First-principles data

Within HSE06@PBE, a 2D sheet of Bi2Se2Te is found to have a conduction band minimum below the vacuum level of 4.44 eV.

A 2D sheet of ZrPtS2Se2 (+1.5% uniaxial strain along a shortest lattice vector) was studied in PBEsol (remark: doubtful), where its conduction band minimum below the vacuum level equals 5.21 eV.

A 2D sheet of HfSnS4 (on the lattice of TiSnS4) was studied in PBE, where its conduction band minimum below the vacuum level equals 6.26 eV.

Within HSE06, a 2D sheet of WS2 (+3% biaxial strain in its plane) is found to have a conduction band minimum below the vacuum level of 4.17 eV.

Within PBEsol, a 2D sheet of Hf2ZrS4Se2 (+3.2% uniaxial strain along a shortest lattice vector) is found to have a conduction band minimum below the vacuum level of 5.12 eV.

A 2D sheet of In4AlGaS6 (on the lattice of In4AlGaSe6) was studied in PBE (remark: doubtful), where its conduction band minimum below the vacuum level equals 4.77 eV.

A 2D sheet of ordered GeS0.5Se0.5 (+1% biaxial strain in its plane) was studied in r²SCAN (remark: doubtful: it relaxed to a cell whose proportions differ from the given one's by over 8%), where its conduction band minimum below the vacuum level equals 3.27 eV.

A 2D sheet of ZrSnS2Se2 (-1% biaxial strain in its plane) was studied in r²SCAN, where its conduction band minimum below the vacuum level equals 6.19 eV.

Within HSEsol, a sheet of ZrSe2 is found to have a conduction band minimum below the vacuum level of 5.05 eV.

Within PBEsol, a 2D sheet of B2PN (-1.6% uniaxial strain along a shortest lattice vector) is found to have a conduction band minimum below the vacuum level of 3.19 eV.

Within rev-vdW-DF2, a 2D sheet of ordered Sn0.5Ge0.5Sb2Te4 (+2% uniaxial strain along a shortest lattice vector, other dimensions held) is found to have a conduction band minimum below the vacuum level of 4.41 eV.

Within PW91, a sheet of PbS is found to have a conduction band minimum below the vacuum level of 2.78 eV.

A 2D sheet of ordered GaTe0.25Se0.5S0.25 was studied in PBE+D4 (remark: doubtful), where its conduction band minimum below the vacuum level equals 3.78 eV.

Within PBE, a sheet of BiSbGa2Te6 (+6% biaxial strain in its plane) (remark: doubtful) is found to have a conduction band minimum below the vacuum level of 4.88 eV.

Within PBEsol, a sheet of V2MoS6 is found to have a conduction band minimum below the vacuum level of 5.86 eV.

Within PBEsol, a 2D sheet of AgBiCl4 is found to have a conduction band minimum below the vacuum level of 4.58 eV.